Crystal	Symmetry	Method	Result
Ta4Rh5Sb5	No. 82	r2SCAN	average net Bader charge per Ta atom 1.45 e; average net Bader charge per Rh atom -1.15 e; average net Bader charge per Sb atom 0.00 e
TbNi2P2	No. 139	r2SCAN	average net Bader charge per Tb atom 1.63 e; average net Bader charge per Ni atom -0.04 e; average net Bader charge per P atom -0.78 e
K2CdSbH	No. 11	r²SCAN+rVV10	average net Bader charge per K atom 0.76 e; average net Bader charge per Cd atom 0.29 e; average net Bader charge per Sb atom -1.23 e; average net Bader charge per H atom -0.58 e
MnNbF6	Fm-3m	r²SCAN+U	average net Bader charge per Mn atom 1.71 e; average net Bader charge per Nb atom 2.76 e; average net Bader charge per F atom -0.74 e
AgBiSe3	Cmcm	r²SCAN+rVV10	average net Bader charge per Ag atom 0.40 e; average net Bader charge per Bi atom 1.04 e; average net Bader charge per Se atom -0.48 e
ordered Sr0.5Ca0.5AuBi	No. 164	r²SCAN+rVV10	average net Bader charge per Sr atom 1.43 e; average net Bader charge per Ca atom 1.46 e; average net Bader charge per Au atom -0.92 e; average net Bader charge per Bi atom -0.53 e
VCo	No. 221	r2SCAN	average net Bader charge per V atom 0.92 e; average net Bader charge per Co atom -0.92 e
ScPdGe	No. 187	r2SCAN	average net Bader charge per Sc atom 1.61 e; average net Bader charge per Pd atom -1.01 e; average net Bader charge per Ge atom -0.60 e
YTeCl	No. 59	r²SCAN+rVV10	average net Bader charge per Y atom 1.98 e; average net Bader charge per Te atom -1.22 e; average net Bader charge per Cl atom -0.76 e
Pd2S3	Pmmn	r²SCAN+rVV10	average net Bader charge per Pd atom 0.34 e; average net Bader charge per S atom -0.23 e
Na4Y3InSe8	R-3m	r²SCAN+rVV10	average net Bader charge per Na atom 0.86 e; average net Bader charge per Y atom 1.97 e; average net Bader charge per In atom 1.28 e; average net Bader charge per Se atom -1.33 e
CoPtS4	C2/m	r²SCAN+rVV10	average net Bader charge per Co atom 0.78 e; average net Bader charge per Pt atom 0.50 e; average net Bader charge per S atom -0.32 e
MnRuP	No. 38	r2SCAN	average net Bader charge per Mn atom 0.72 e; average net Bader charge per Ru atom -0.02 e; average net Bader charge per P atom -0.69 e
C13H11CuN3O2S	No. 2	r²SCAN+rVV10	average net Bader charge per Cu atom 1.19 e; average net Bader charge per C atom 0.20 e; average net Bader charge per O atom -1.20 e; average net Bader charge per N atom -1.35 e; average net Bader charge per H atom 0.23 e; average net Bader charge per S atom 0.12 e
LaFe2Si2	No. 139	r2SCAN	average net Bader charge per La atom 1.49 e; average net Bader charge per Fe atom -0.03 e; average net Bader charge per Si atom -0.72 e
NiRh4Zn5	No. 123	r2SCAN	average net Bader charge per Ni atom -0.16 e; average net Bader charge per Rh atom -0.48 e; average net Bader charge per Zn atom 0.42 e
C18H24K2O8S2	No. 2	r²SCAN+rVV10	average net Bader charge per K atom 0.89 e; average net Bader charge per H atom 0.13 e; average net Bader charge per C atom -0.04 e; average net Bader charge per O atom -1.37 e; average net Bader charge per S atom 3.41 e
Sr2CaMg2	P4/mbm	r2SCAN	average net Bader charge per Sr atom 1.18 e; average net Bader charge per Ca atom 0.77 e; average net Bader charge per Mg atom -1.56 e
Ca2AuGe2Si	No. 69	r2SCAN	average net Bader charge per Ca atom 1.43 e; average net Bader charge per Au atom -1.27 e; average net Bader charge per Ge atom -0.71 e; average net Bader charge per Si atom -0.17 e
Zr5Sb3Se	P63/mcm	r2SCAN	average net Bader charge per Zr atom 1.22 e; average net Bader charge per Sb atom -1.60 e; average net Bader charge per Se atom -1.33 e
VWPt4	No. 123	r2SCAN	average net Bader charge per V atom 1.22 e; average net Bader charge per W atom 1.04 e; average net Bader charge per Pt atom -0.56 e
Zr2Ni6Ga	No. 164	r2SCAN	average net Bader charge per Zr atom 1.65 e; average net Bader charge per Ni atom -0.55 e; average net Bader charge per Ga atom -0.02 e
Dy2Mn3Si5	No. 128	r2SCAN	average net Bader charge per Dy atom 1.50 e; average net Bader charge per Mn atom 0.13 e; average net Bader charge per Si atom -0.68 e
Pd9GaSb2	No. 123	r2SCAN	average net Bader charge per Pd atom -0.22 e; average net Bader charge per Ga atom 0.65 e; average net Bader charge per Sb atom 0.67 e